Simulation summary

According to rev-vdW-DF2, Al(acac)I adsorbed on Al-terminated θ-CuAl2(001) (acac: acetylacetonate) (remark: the surface itself rearranges) has an intramolecular Al–I bond length of the adsorbed species of 2.53 Å.